DFT results

GaAlO3 (space group R3c, No. 161), Sn_Ga defect, 1 in 8
functional: PBE+D3
remark: doubtful: it includes the strain energy of another functional's geometry
substitution energy: 2.9 eV

CdZn5S6 (space group P3m1), As substituting for S (site 1 of 6), 1 in 18
functional: PET-OMAD-S (machine-learned potential)
substitution energy: 2.2 eV